According to DFT (r2SCAN), La on Al's site in InAl3P4 (space group P-43m) (an ordered alloy) has a lanthanum Bader net charge at a total defect charge of +1 of 1.72 e and a lanthanum Bader net charge at a total defect charge of 0 of 1.71 e.